First-principles data

Q: What does r2SCAN on HSE06 geometries give for Sn on Ga's site next to interstitial F in wurtzite GaN (P63mc) (charge +1, spin 1/2, about C1 symmetry)?
A: The total fluorine spin population is 0.06 electrons, the total gallium spin population is -0.01 electrons, the total nitrogen spin population is 0.95 electrons and the total tin spin population is 0.00 electrons.

Q: What does transition-state theory on HSE06-D3(BJ)//r2SCAN+rVV10 with a ωB97M-V cluster correction give for the etch step (*O)3Si(NH2) + HCl(g) → (*O)2SiCl(NH2) + *OH (HCl breaking the Si-O back bond) on α-cristobalite SiO2(101) surface with 4.9 NH2 groups per nm² (A_cell = 1.63 nm²) (remark: r2SCAN+rVV10 missed its lab check on barriers; a higher saddle may lie on the way; a proton is already shared or passed in the adsorbed state; the surface is metastable, as it has a lower form)?
A: The log₁₀ of the surface reaction rate constant k (s⁻¹) from the adsorbed state at 25 °C is -17.9, the log₁₀ of the surface reaction rate constant k (s⁻¹) from the adsorbed state at 250 °C is -4.8 and the log₁₀ of the surface reaction rate constant k (s⁻¹) from the adsorbed state at 600 °C is 2.2.

Task: estimate the r2SCAN on r2SCAN+rVV10 geometries result for a C atom (in C5HF6O2; bonded to O and 2 C; one of 2 alike) of reacted hexafluoroacetylacetone (enol) (split into C5HF6O2 (on Y) and H (on O)) on bixbyite Y2O3(111) fluorinated to 3.1 bridge-bonded F atoms nm⁻² (coverage = 0.52/nm2) (remark: other products may be lower; less sure, as electrons probably drifted into a level that the hole pulls down).
Answer: Bader charge of C with the core hole (hole charge included) -0.31 e and number of electrons gained by the adsorbate on core-hole formation from Bader analysis, which overestimates the charge transfer 0.33

Task: estimate the HSE result for the point defect Tc_Ge in rutile GeO2 (most favourable atomic arrangement for each defect charge) (remark: not checked against measurements).
Answer: trace of the relaxation volume tensor for q = +1, E_F at the VBM 4.4 Å³ and defect relaxation volume in charge state +1 at E_F = E_CBM 12.9 Å³

Q: What does G0W0@ωB97X-D3(BJ)//ωB97X-D3(BJ) give for gaseous Co(CO)(NO)(thf) (name: carbonyl(nitrosyl)(tetrahydrofuran)cobalt) (remark: not checked against measurements; spin-contaminated)?
A: The negative of the energy of occupied level 37 relative to vacuum, counted from the highest, degenerate levels grouped is 34.2 eV.

Task: estimate the ωB97M-V//ωB97X-D3(BJ) result for the abstraction reaction O + Co(acac)2 → OH + Co(CH3C(O)CHC(CH2)O)(acac) (gas phase) (acac: acetylacetonate).
Answer: Eckart tunneling factor at the highest transition state (100 °C, sextet path) 4.7, Eckart tunneling factor at the highest transition state (200 °C, sextet path) 2.6, Eckart tunneling factor at the highest transition state (300 °C, sextet path) 2 and Eckart tunneling factor at the highest transition state (400 °C, sextet path) 1.6

Q: What does r2SCAN+rVV10 give for one H atom on free-standing monolayer 1H-WSe2 with two Se vacancies, one in each face and as close as they can be (where it lands)?
A: The maximum guest harmonic frequency in the rigid-sheet approximation is 1216 1/cm, the 2nd highest harmonic vibrational frequency of the guest (sheet fixed) is 999 1/cm and the 3rd highest harmonic wavenumber of the guest with the sheet frozen is 813 1/cm.

Task: estimate the rev-vdW-DF2 with HSE06 band edges result for the point defect Fe_Ta in B-Ta2O5 (Δμ_i = 0 for all elements, relative to the elemental phases) (remark: not checked against measurements).
Answer: energy of defect formation with the Fermi level at the gap centre 6.99 eV and most stable charge state with the Fermi level at midgap -2 e